[PET-OMat-S (machine-learned potential)] AgGe₂As₃ (space group Imm2, #44): isotropic shear modulus μ (Hill approximation) = 21.61 GPa, E_VRH = 57.20 GPa, Hill-averaged Poisson ratio = 0.324, v_L (polycrystal) = 3.957 km s⁻¹, transverse wave speed c_T in a polycrystalline solid = 2.021 km s⁻¹, elastic Debye temperature θ_D = 230.5 K
[SevenNet-0 (machine-learned potential)] ST12 silicon: isotropic shear modulus μ (Hill approximation) = 18.41 GPa, E_VRH = 48.81 GPa, elastic constant C11 = 85.66 GPa, elastic constant C12 = 43.00 GPa, elastic constant C13 = 33.54 GPa, elastic constant C33 = 49.64 GPa [experiment: Si (Fd-3m): shear modulus = 64.1 GPa; Si (phase not stated): Young's modulus = 165 GPa (melt-infiltrated phase in SiC/SiC composite matrix, nanoindentation)]